Calculated properties

DFT-HSE06 gives M-niobia (I4/mmm) (+1% axial strain in the [110] direction) a calculated band gap of 3.16 eV. Experimentally, unstrained Nb2O5 (amorphous) has a band gap of 3.4 eV.